SrCl2·2H2O [C2/c], (001) surface, ending in H over O and H
functional: r²SCAN+rVV10
calculated surface gap: 5.89 eV

CrB-type SrSi [Cmcm], (110) surface, ending in Sr over Si
functional: DFT (r2SCAN)
Δz of surface Sr (positive away from the slab center): 0.00 Å